First-principles data

Formula & Symmetry & Functional & Electronic DOS at the Fermi energy [per eV per atom] \\
\hline
Ge$_{2}$Ir$_{2}$U & P4/nmm & DFT (r2SCAN) & 0.65 \\